Computed values

Calculations on intermetallic TaCu2 [I4/mmm, #139] with HSEsol (remark: without LO-TO splitting) yield a highest-frequency Γ mode without LO–TO splitting of 228 1/cm.

With PET-OMat-S (machine-learned potential), we obtain for the hafnium molybdenum nitride HfMo4N4 [I4/m, #87] (remark: without LO-TO splitting) a highest-frequency Γ mode without LO–TO splitting of 586 1/cm.

Calculations on Zn2Cd2S3Se [R3m, #160] with Stillinger-Weber (force field) (remark: without LO-TO splitting) yield a highest-frequency Γ mode without LO–TO splitting of 431 1/cm.

Calculations on the lithium manganese chloride Li2MnCl4 [I-42m, #121] with DFT (PBEsol) (remark: without LO-TO splitting) yield a highest-frequency Γ mode without LO–TO splitting of 345 1/cm.

Calculations on intermetallic MgAu2Ga [Fm-3m, #225] with DFT (PBEsol) (remark: without LO-TO splitting) yield a highest-frequency Γ mode without LO–TO splitting of 236 1/cm.

Calculations on intermetallic NiAg [Pmma, #51] with DFT (r2SCAN) (remark: doubtful; without LO-TO splitting) yield a highest-frequency Γ mode without LO–TO splitting of 216 1/cm.

Calculations on ZrAgGe2 [P4/nmm] with DFT (PBEsol) (remark: without LO-TO splitting) yield a highest-frequency Γ mode without LO–TO splitting of 227 1/cm.

With SevenNet-l3i5 (machine-learned potential), we obtain for HfLiNaTeO6 [R3, #146] (remark: without LO-TO splitting) a highest-frequency Γ mode without LO–TO splitting of 678 1/cm.